{"formula": "ZrNbMn4", "sg": "F-43m", "case": "neutral Nb-on-Mn antisite, 24-atom cell, from the pure elements", "xc": "r²SCAN+rVV10", "defect formation energy [eV]": 0.43}
{"formula": "BaPd2InAl", "sg": "P4/nmm", "case": "(100) surface, 9.1 Å film", "xc": "HSE06", "theoretical band gap [eV]": 0.00}
{"formula": "W2SeTe3", "sg": "No. 26", "case": "two-dimensional crystal, 3L", "xc": "rVV10", "remark": "doubtful", "ionization energy [eV]": 4.33}
{"formula": "Hf6NS", "sg": "No. 163", "case": "neutral point defect V_{S}, relative to the pure elements, supercell of 32 atoms", "xc": "r2SCAN", "defect formation energy [eV]": 3.36}
{"formula": "Zr2Nb2CN3(11-20) slab", "sg": "No. 160", "case": "film thickness 4.8 Å", "xc": "HSE06", "density of states within about 0.2 eV of the Fermi level [states/eV per atom]": 0.352}
{"formula": "Sn3Ge2SiN8", "sg": "Cm", "case": "neutral Ge-on-Sn antisite (4-fold site), 28-atom cell, from the pure elements", "xc": "PET-OMAD-S (machine-learned potential)", "defect formation energy [eV]": -0.28}
{"formula": "Ba2Sc2Au2Te3Se3", "sg": "No. 6", "xc": "N12-SX", "remark": "doubtful: it includes the strain energy of another functional's geometry", "energy of mixing from BaScAuTe3 and BaScAuSe3 in the P21/m structure [meV/atom]": 55.23}
{"formula": "Ti2TaP", "sg": "No. 63", "xc": "HSE06", "theoretical band gap [eV]": 0.00}
{"formula": "Pt5Ni", "sg": "No. 189", "xc": "PBEsol", "lattice constant a [Å]": 4.694, "lattice constant c [Å]": 4.552, "density [g/cm³]": 19.77, "mean distance to the nearest neighbour [Å]": 2.697, "shortest distance between two atoms [Å]": 2.684}
{"formula": "MgHOF", "sg": "No. 62", "case": "point defect P_{O}, 1-in-8 replacement", "xc": "HSE06", "remark": "doubtful: two programs disagree under PBEsol", "largest spin moment on one atom [μB]": 0.378}
{"formula": "Pb2Sn2SeTe3", "sg": "No. 166", "xc": "r2SCAN", "remark": "doubtful", "mean electron mass [m_e]": 0.13}
{"formula": "Ti3Cu4Si2(10-10) slab", "sg": "No. 189", "case": "film thickness 10.5 Å", "xc": "HISS", "density of states within about 0.2 eV of the Fermi level [states/eV per atom]": 0.350}
{"formula": "Mg3Cd2ZnTe6", "sg": "No. 115", "case": "point defect Bi_{Te} (site 2 of 3), 1-in-24 replacement", "xc": "r2SCAN", "lattice constant a [Å]": 4.545, "lattice constant c [Å]": 19.48, "mean distance from the doped site to its 4 nearest neighbours [Å]": 2.873, "change in volume per atom [%]": 0.360}
{"formula": "BaSrAu4", "case": "(100)-oriented film, ~7 Å thick ({11-20} of the parent hexagonal lattice), outermost Au replaced by Ni", "xc": "HSE06", "theoretical band gap [eV]": 0.00}
{"formula": "AuCuSn2", "sg": "No. 156", "case": "point defect Cd_{Sn} (site 1 of 8), 1-in-24 replacement", "xc": "r2SCAN", "lattice constant a [Å]": 4.246, "lattice constant c [Å]": 21.15, "mean distance from the doped site to its 6 nearest neighbours [Å]": 2.804, "change in volume per atom [%]": -0.268}
{"formula": "YCuO3", "sg": "Pnma", "case": "(100) surface, 6.2 Å film", "xc": "PBEsol+U", "ionization energy [eV]": 5.89}
{"formula": "zirconium disulfide", "sg": "No. 166", "case": "two-dimensional crystal, 3L", "xc": "LDA", "mean electron mass [m_e]": 0.41}
{"formula": "VPt3(0001) slab", "sg": "No. 194", "case": "film thickness 6.7 Å", "xc": "HSE06", "remark": "doubtful", "work function [eV]": 5.09}
{"formula": "barium disilicide", "sg": "No. 191", "case": "point defect Rb_{Ba}, 1-in-12 replacement", "xc": "PBEsol+SOC", "density of states within about 0.4 eV of the Fermi level [states/eV per atom]": 0.529}
{"formula": "Cu5Sn", "sg": "No. 155", "xc": "PBEsol", "volume [Å³/atom]": 13.0}
{"formula": "Zr5Ru4Ni(110) slab", "sg": "No. 123", "case": "film thickness 4.5 Å", "xc": "r2SCAN", "mean distance to the nearest neighbour [Å]": 2.605, "distance between the film's outermost nuclei [Å]": 2.315, "shortest distance between two atoms [Å]": 2.535}
{"formula": "As2SSe2", "sg": "No. 12", "case": "point defect Cd_{As} (6-fold site), 1-in-12 replacement", "experiment": "undoped As2SSe2 (amorphous): optical gap = 1.94 eV", "xc": "r²SCAN+D3(BJ)", "theoretical widest gap near the Fermi level [eV]": 0.953, "theoretical gap between filled and empty levels [eV]": 0.000}
{"formula": "TlCuTiSe3", "sg": "No. 11", "xc": "r2SCAN", "onset of strong absorption (10 per μm) [eV]": 1.323, "reflectance at 589 nm [%]": 38.23, "refractive index at 589 nm": 3.562, "extinction coefficient at 589 nm": 1.502, "refractive index at 193 nm": 1.595, "extinction coefficient at 193 nm": 1.778}
{"formula": "HfTiCu3", "sg": "P4/nmm", "case": "(100) surface, 4.8 Å film", "xc": "LDA", "work function [eV]": 3.75}
{"formula": "ZrV3Mo2N6", "sg": "No. 156", "case": "point defect Cr_{Mo} (site 1 of 2), doped with 16.7% chromium", "xc": "PBEsol", "density of states within about 0.4 eV of the Fermi level [states/eV per atom]": 0.511}
{"formula": "arsenic triselenide", "sg": "No. 12", "case": "point defect Re_{As} (6-fold site), 1-in-12 replacement", "xc": "MS2", "theoretical gap between filled and empty levels [eV]": 0.000}
{"formula": "TaGaOCl4", "sg": "C2", "case": "sheet, 2 layers", "xc": "HSE06", "electron affinity [eV]": 4.74}
{"formula": "Rh3BSn(100) slab", "sg": "No. 140", "case": "film thickness 11.4 Å", "xc": "PBEsol", "surface energy [J/m2]": 1.88}
{"formula": "Ti2VSn", "case": "(110)-oriented film, thickness: approx. 12 Å, indexing: ordered cell, substitution: Ge for outermost Sn", "xc": "PBEsol", "mean distance to the nearest neighbour [Å]": 2.652, "height between the outermost atoms [Å]": 9.646, "distance from a replaced site to the nearest atom of the rest of the film [Å]": 2.799}
{"formula": "Rb2MgClBr3(100) slab", "sg": "No. 71", "case": "film thickness 10.0 Å", "xc": "r²SCAN+D3(BJ)", "ionization energy [eV]": 5.84}
{"formula": "Bi4O4TeS", "sg": "No. 65", "xc": "r2SCAN", "density [g/cm³]": 9.171, "mean distance to the nearest neighbour [Å]": 2.529, "lattice constant a [Å]": 5.549, "lattice constant b [Å]": 12.46, "lattice constant c [Å]": 5.550, "mean distance from S to its 20 nearest neighbours [Å]": 3.593}
{"formula": "Cd2HgZn3Se6", "sg": "No. 156", "case": "neutral point defect Zn_{i}, relative to the pure elements, supercell of 36 atoms", "xc": "HSE06", "remark": "doubtful: it includes the strain energy of another functional's geometry", "defect formation energy [eV]": 2.38}